With r2SCAN+rVV10, we obtain for cubic InAs(100) with a tetragonal Ba2PbO4(001) overlayer an ideal work of separation of 0.94 J/m², a shortest nearest-neighbour distance across the interface of 2.12 angstrom and an interfacial dipole energy of -2.22 eV.
With r2SCAN, we obtain for N substituting for C at the SiO2/4H-SiC(0001) interface (1.74×10¹⁴ cm⁻²) (remark: a nearly equal site gives another shift; a lone dopant may differ; an idealized interface; this method failed its lab check) a ΔE(X_C, 4H-SiC bulk) vs. main interface site of 0.08 eV, a substitutional impurity energy on the C site in the sixth atomic layer of 4H-SiC, relative to the main interface site of 0.05 eV, a substitutional site energy on the C site in the fourth atomic layer of 4H-SiC, relative to the main interface site of 0.03 eV and a ΔE(X_C, layer 2 of 4H-SiC), referenced to the main interface site of 0.00 eV.
With r2SCAN+rVV10 with HSE06 band edges, we obtain for hexagonal MoSe2(0001) covered by trigonal Ge2Sb2Te5(0001) a valence band lineup (film measured from the substrate) of 0.54 eV and a conduction band lineup (film measured from the substrate) of -0.53 eV.
Calculations on cubic Rb2O(111) with a foordite SnNb2O6(100) overlayer with r2SCAN+rVV10 yield an ideal work of separation of 1.18 J/m², a shortest nearest-neighbour distance across the interface of 1.99 angstrom and an interfacial dipole energy of 2.63 eV.
Calculations on P4/nmm SnO(001) on P-1 CaGe2O5(010) with r2SCAN+rVV10 yield an ideal work of separation of 0.48 J/m², a shortest nearest-neighbour distance across the interface of 2.25 angstrom and an interfacial dipole energy of 0.04 eV.
With r2SCAN with HSE06 band edges, we obtain for a Ta/N-terminated diamond(001) stack (remark: this method failed its lab check) an electron barrier height of 3.62 eV and a hole barrier height of 1.68 eV.
With r2SCAN+rVV10 with HSE06 band edges, we obtain for ε-GaSe(0001) covered by TiO2(101) [I41/amd] a valence band lineup (film measured from the substrate) of -2.91 eV and a conduction band lineup (film measured from the substrate) of -1.10 eV.
With r2SCAN, we obtain for the Al0.7Ti0.3O1.2N0.3/GaN heterojunction (remark: a learned potential made the glass) a density of the insulating layer of 3.108 g cm⁻³ and a gate dielectric optical permittivity ε_opt of 3.732.
Calculations on monolayer MoSe2 stacked on monolayer SiH with r2SCAN+rVV10 with HSE06 band edges (remark: this method failed a lab check: barrier for holes) yield a valence band lineup (bottom layer measured from the top layer) of 0.058 eV.
Calculations on Cr(110)/monolayer GeSe with r2SCAN+rVV10 (remark: the sheet didn't stay whole) yield an unrelaxed work of separation W_sep of 4.405 J/m², a monolayer–substrate separation of 1.984 angstrom, a contact work function of 4.945 eV and a change in vacuum level upon adsorption of the 2D material of -0.455 eV.
Calculations on VPt on 4H-SiC(0001) with r2SCAN with HSE06 band edges (remark: this method failed its lab check) yield an electron barrier height of 1.78 eV and a hole barrier height of 1.36 eV.
Calculations on the InAsP (P content 56.25%)/InAs interface, (001) orientation, at the in-plane lattice constant of InAs with HSE06 + spin-orbit coupling yield a conduction band lineup (second layer measured from the first layer) of -0.254 eV, a valence band lineup (first layer measured from the second layer) of -0.133 eV, a calculated energy gap of the first layer of 0.687 eV and a calculated energy gap of the second layer of 0.300 eV.
With r2SCAN, we obtain for Ti in place of Ni at the interface of NiGe(101) on Ge(111) (1.79×10¹⁴ per cm²) (remark: an idealized interface; this method failed its lab check) an energy difference ΔE for Ge-site substitution in bulk-like Ge, measured from the main interface site of 2.19 eV, an energy at the Ni site in the second atomic layer of NiGe relative to the main interface site of 0.00 eV, an E_rel (replacing Ge, NiGe atomic layer 3, ref. main interface site) of -0.10 eV and an energy for Ni-site substitution in the NiGe interior with respect to the main interfacial site of 0.70 eV.
With r2SCAN, we obtain for amorphous SiO2/largely crystalline HfO2 with an oxide layer of 75% Ca and 25% Mg (remark: a learned potential made the glass) a ΔV_th of -0.756 V, a thickness increase of 1.872 angstrom and an energy difference ΔE per cation relative to the parent oxide crystal of -0.467 eV.
Calculations on the largely disordered MgPt/HfSiO4 interface with r2SCAN (remark: a learned potential made the glass; this method failed its lab check) yield a WF_eff of 3.943 eV.
Calculations on a Nb3Au2/BAs(001) stack with r2SCAN yield a γ_int of 0.80 J/m².
Calculations on PtCoO2 on Ge(001) with r2SCAN yield a γ_int of -1.70 J/m².
Calculations on cubic Ca3BiN(110) with a cubic HfO2(110) overlayer with r2SCAN+rVV10 yield an ideal work of separation of 1.18 J/m², a shortest nearest-neighbour distance across the interface of 2.25 angstrom and an interfacial dipole energy of 0.43 eV.
With r2SCAN+rVV10 with HSE06 band edges, we obtain for antifluorite Na2Te(111) covered by cubic SrSe(100) a valence band lineup (film measured from the substrate) of -0.24 eV and a conduction band lineup (film measured from the substrate) of -0.02 eV.
Calculations on hexagonal CdS(10-10) with an orthorhombic SrZnO2(101) overlayer with r2SCAN+rVV10 yield an ideal work of separation of 0.82 J/m², a shortest nearest-neighbour distance across the interface of 2.20 angstrom and an interfacial dipole energy of -2.05 eV.
Calculations on cubic GaN(110) covered by rhombohedral PdCoO2(01-12) with r2SCAN+rVV10 with HSE06 band edges (remark: this method failed a lab check: a barrier's change between two metals on one substrate) yield an electron barrier height of 1.12 eV and a hole barrier height of 1.88 eV.
Calculations on the InAlN (In content 31.25%)/GaN interface, (10−10) orientation, at the in-plane lattice constant of GaN with HSE06 + spin-orbit coupling yield a conduction band lineup (second layer measured from the first layer) of 0.171 eV and a calculated energy gap of the second layer of 3.222 eV.
Calculations on P63/mmc Cr2AlC(0001) on Pbcn CaNb2O6(100) with r2SCAN+rVV10 yield a shortest nearest-neighbour distance across the interface of 3.09 angstrom and an interfacial dipole energy of 1.28 eV.
Calculations on Fdd2 Y3Ge5(010) on C2/c Ta2O5(100) with r2SCAN+rVV10 with HSE06 band edges (remark: this method failed a lab check: a barrier's change between two metals on one substrate) yield an electron barrier height of 0.35 eV and a hole barrier height of 4.34 eV.